Calculated properties

formula	symmetry	method	result
SrAs	P-62m	r2SCAN+rVV10 shifted to the HSE06 gap	calculated onset above band gap 1.32 eV; onset of direct absorption at 10 per μm 2.43 eV; direct absorption at 589 nm 2.3 per μm; efficiency of an ideal solar cell 0.5 μm thick by direct absorption 6.1 %
BeZnSn2As4	No. 121	r2SCAN shifted to the HSE06 gap	calculated onset above band gap 0.20 eV; onset of direct absorption at 10 per μm 2.10 eV; direct absorption at 589 nm 10 per μm; efficiency of an ideal solar cell 0.5 μm thick by direct absorption 22.3 %
SrZn2Br6	No. 15	r2SCAN+rVV10	formation energy -1.44 eV/atom
CsPb2NpCl8	No. 2	r2SCAN+U	volume 34.4 Å³/atom